Q: What does r2SCAN+rVV10 give for a short-circuited Ir(110)/wurtzite AlN(0001)/Ir(110) capacitor (8 cation planes thick, fcc Ir strained to fit the film, abrupt single-domain model, at the interface that the polarization points away from) (remark: not checked against measurements)?
A: The film–electrode spacing, measured from the outermost cations to the first electrode plane is 2.45 Å, the electrode rumpling (first atomic layer) is 0.16 Å, the areal charge density σ of the nearer electrode half from Bader analysis is 1.90 e/nm², the average atoms-in-molecules (AIM) charge q(N) of the film's outermost nitrogen is -2.01 e and the greatest out-of-plane protrusion of the film's N atoms past its interfacial cation layer is 0.58 Å.

Q: What does r2SCAN+rVV10 give for a short-circuited Al(111)/wurtzite Al0.67Sc0.33N(0001)/Al(111) capacitor (8 cation planes thick, ordered alloy with zigzag chains of the rarer cation, fcc Al strained to fit the film, abrupt single-domain model, with 1 N removed and 1 O added for each outermost cation at its top interface, polarized away from the top interface, at the interface that the polarization points away from) (remark: not checked against measurements)?
A: The film–electrode spacing, measured from the outermost cations to the first electrode plane is 3.22 Å, the electrode rumpling (first atomic layer) is 0.09 Å, the areal charge density σ of the nearer electrode half from Bader analysis is -1.38 e/nm², the average atoms-in-molecules (AIM) charge q(O) of the film's outermost oxygen is -1.65 e and the greatest out-of-plane protrusion of the film's O atoms past its interfacial cation layer is 0.27 Å.